We ran r2SCAN ΔSCF on r2SCAN+rVV10 geometries on an O atom (in C3H7O2V; bonded to C and V; accepting an H bond from O) of the adsorbed product of the step O-H* + O-VO(OiPr)2* → (O)2VO(OiPr)* + iPrOH (earlier: VO(OiPr)3 binds at O-H and loses OiPr as iPrOH) on am-SiO2 with a surface OH concentration of 4.1 per nm² (adsorption density 0.69 nm⁻²) (remark: not checked against measurements; one small patch, and a learned potential made the glass; the surface is metastable, as it has a lower form; the product may have lower forms) and found that its core-level O 1s binding-energy shift (relative to O bonded to C and V in gaseous VO(OiPr)3) is 1.17 eV, its initial-state part of the O 1s shift (relative to O bonded to C and V in gaseous VO(OiPr)3) is 1.82 eV and its final-state (screening) part of the O 1s shift (relative to O bonded to C and V in gaseous VO(OiPr)3) is -0.65 eV. When the N2H4 adsorbate on the Ru(10-15) slab with a pre-existing adlayer of 1.8 Cp rings/nm² (lateral cell area: 1.69 nm²) is calculated with rev-vdW-DF2 (remark: this method missed its lab check on clean surfaces; the clean surface's cell may differ in width), the change in adsorption energy from the clean surface (positive if weaker) is 0.31 eV. We ran rev-vdW-DF2 on an ordered monolayer of the alkyne C14H26 (R-C≡CH → RCC* + ½ H2, R = dodecyl) on bare Rh(111) (4.02 molecules per nm², 1 per cell) (remark: this kind of calculation missed its lab check; such tilts were far too large) and found that its tilt of the tails from the surface normal is 46 degrees. When the reaction Si2Cl6(g) + H* → SiCl3* + SiHCl3(g) (exchange with a surface group; the two bonds swap partners) at a surface Ge atom on H-terminated Ge(111) (lateral cell area of 1.25 nm²) is calculated with HSE06-D3(BJ)//r2SCAN+rVV10 (remark: not checked against measurements), the adsorption energy before reaction (negative if bound) is -0.51 eV, the reaction energy (from the separated reactants to the separated products) is -0.80 eV, the reaction energy (from the separated reactants to the adsorbed products, before desorption) is -1.25 eV and the desorption energy of the gaseous product is 0.45 eV. When the complex formed by a vacancy on the arsenic sublattice and a zinc dopant on a gallium site in ZB gallium arsenide (overall spin moment 0 μB when the defect charge is 0, 1 μB when it is -1, metastable arrangement when it is 0) is calculated with DD-r2SCAN + one-dimensional multiphonon theory with HSE06 coupling (remark: one charge is never the lowest (negative U); such values missed their lab check badly, and real capture can be far faster), the direct multiphonon capture cross-section at 300 K (electron capture at charge 0) is 1.4e-15 cm². When Ga on Mg's site next to Li on Mg's site in MgO (space group Fm-3m) (charge -1, spin 1/2, about C2v symmetry, nucleus: Mg with 6 O at 2.05 to 2.11 Å, 4.23 Å from the atom with the most spin, mean of 2 alike) is calculated with HSE06 (remark: this charge is never the stable one; the isotropic part lacks core polarization), the principal ²⁵Mg hyperfine value (smallest in size) is -6.58 MHz, the principal ²⁵Mg hyperfine value (middle in size) is -6.58 MHz and the principal ²⁵Mg hyperfine value (largest in size) is -7.55 MHz. When the reaction NH2* → NH* + H* (decomposition of an adsorbed fragment; the group's H moves to a surface C atom that is bonded to its site) at two bonded surface atoms (C-NH2 and bare C) on otherwise H-terminated C(110) diamond surface (lateral cell size 1.07 nm²) is calculated with transition-state theory on r2SCAN+rVV10 (remark: this method missed its lab check on barriers), the log10 of the rate constant of crossing the barrier in s⁻¹ (700 °C) is 4.8, the log10 of the rate constant of crossing the barrier in s⁻¹ (900 °C) is 6.2 and the log10 of the rate constant of crossing the barrier in s⁻¹ (1100 °C) is 7.2. When a Ga atom (bonded to 5 O; 3.49 Å from the defect) at an O vacancy with one H 2.1 Å away (charge -1; as H on metal; the missing O was bonded to 3 Ga; the metals nearest to the vacant site are Ga at 1.5 Å, Ga at 1.7 Å, Ga at 2.5 Å, Ga at 3.5 Å and Zn at 3.5 Å) in gallium zinc oxide (amorphous, 5 Ga per 1 Zn) is calculated with r²SCAN (remark: not checked against measurements; a learned potential made the glass; metals trap two of the electrons; without the cell's charged background, about 0.2 eV higher per unit of positive charge; with the core hole its sign may differ), the initial-state Ga 1s binding-energy shift (relative to its element's mean in the defect-free film) is -0.38 eV and the initial-state Ga 1s binding-energy shift (relative to the same atom without the defect) is -0.45 eV. We ran harmonic transition-state theory on r2SCAN+rVV10//rev-vdW-DF2 on the decomposition of surface-bound H2 to 2 surface-bound hydrogen atoms on Ir(111) already carrying 5.8 N per nm² (lateral cell area: 1.03 nm²) (remark: the same calculation in rev-vdW-DF2 missed its lab check on clean surfaces' barriers; a stray imaginary mode, so a lower structure may lie near; the saddle is mainly another motion than the bond's breaking) and found that its log10 of the forward rate constant in s⁻¹ (200 °C) is 11.8, its log10 of the forward rate constant in s⁻¹ (300 °C) is 11.7 and its log10 of the forward rate constant in s⁻¹ (400 °C) is 11.7. When an In atom (bonded to 4 O and 1 H; to 6 O without the defect; 1.88 Å from the defect) at an O vacancy holding two H (charge 0; as two H on metals; the missing O was bonded to 3 In and 1 Ga; nearest metals In at 2.1 Å, Ga at 2.2 Å, In at 2.4 Å, In at 2.4 Å and Ga at 3.7 Å) in non-crystalline In–Ga–Zn oxide with [In]:[Ga]:[Zn] = 3:2:1 is calculated with r²SCAN (remark: such values missed their lab check, which had only other elements; a learned potential made the glass), the quadrupole coupling C_Q of ¹¹⁵In is 341 MHz and the field-gradient asymmetry η is 0.38. When a Zn atom (bonded to 4 O; 3.99 Å from the defect) (the higher in shift of 2 such) at interstitial H (charge -1; as H on metal; nearest metals Ga at 1.6 Å, In at 2.2 Å, Zn at 2.6 Å, Zn at 2.7 Å and Ga at 3.6 Å) in non-crystalline In–Ga–Zn oxide with [In]:[Ga]:[Zn] = 1:1:2 is calculated with r²SCAN (remark: not checked against measurements; a learned potential made the glass; usually not the lowest form at this charge; includes a lasting rearrangement of the glass; without the cell's charged background, about 0.2 eV higher per unit of positive charge; with the core hole its sign may differ), the initial-state Zn 1s binding-energy shift (relative to its element's mean in the defect-free film) is 0.26 eV and the initial-state Zn 1s binding-energy shift (relative to the same atom without the defect) is -0.12 eV. We ran RPBE//rev-vdW-DF2 on the dissociation of adsorbed SiH3CH3 into adsorbed CH3 and SiH3 on Si-terminated NiSi2(111) with 9.5 preadsorbed Cl atoms per nm² (lateral cell area: 1.15 nm²) (remark: the surface itself rearranges; the layer rearranges into a higher form than its reference, and a lower one may exist; the barrier may be too high, as the path starts above the reactants' lowest state) and found that its reverse activation barrier from the separately adsorbed products is 1.77 eV. We ran LAK on r2SCAN geometries on an O atom (bonded to 2 Ga and 1 Zn; to 1 Ga and 2 Zn without the defect; 3.66 Å from the defect) at an O vacancy (charge +2; the missing O was bonded to 4 Zn; nearest metals Zn at 2.3 Å, Zn at 2.5 Å, Zn at 2.7 Å, Zn at 2.7 Å and Ga at 3.3 Å) in gallium zinc oxide (amorphous, 1 Ga per 1 Zn) (remark: such values missed their lab check; a learned potential made the glass) and found that its quadrupole coupling C_Q of ¹⁷O is 3.62 MHz. We ran HSE06 on polar Pca2₁ ZrO2 containing Tb on 12.5% of cation sites together with compensating O-site vacancies on 3.12% of O sites (zero stress, single Zr28Tb4O62 SQS, single domain, axis 1 ∥ long axis, axis 3 ∥ P (fluorite reference)) (remark: not checked against measurements; a more distorted form of the stress-free polar phase is lower) and found that its piezoelectric constant d33 is -1.0 pm/V, its piezoelectric constant d31 is -1.1 pm/V, its piezoelectric constant d32 is -2.2 pm/V, its piezoelectric constant d15 is -0.7 pm/V, its piezoelectric constant d24 is 10.0 pm/V and its piezoelectric constant d33,f of a clamped film (along c) is -2.08 pm/V. We ran rev-vdW-DF2 on SiH3I adsorbed on the (010) surface of ScSi with mixed Sc/Si termination (lattice parameters c < a < b) (remark: this method missed its lab check on binding energies; a pose with a barely broken bond is lower; some starts fell apart, so it may be short-lived) and found that its harmonic free energy of adsorption at 10 Pa (200 °C) is -0.70 eV, its harmonic free energy of adsorption at 10 Pa (300 °C) is -0.46 eV and its harmonic free energy of adsorption at 10 Pa (400 °C) is -0.21 eV. When the binding of C9H7NO to aqueous [TaO(OH)4(H2O)]⁻, giving [TaO(C9H6NO)(OH)3]⁻ with release of 2 H2O (ligand, in any protonation state: 8-hydroxyquinolinate) is calculated with LC-ωPBE-D3(BJ)/SMD//B3LYP-D4 with no outer waters (remark: not checked against measurements, and ωB97M-V/SMD's mean absolute error on binding constants is 9.3 log units), the log10 of the equilibrium constant at 25 °C is 8.2.